First-principles data

ordered RhPSe₀.₅S₀.₅ (P2₁, no. 4) was studied in AM05 (remark: doubtful: it includes the strain energy of another functional's geometry), where its RhPSe–RhPS mixing energy (P213 endmembers as reference) equals 14.88 meV atom⁻¹.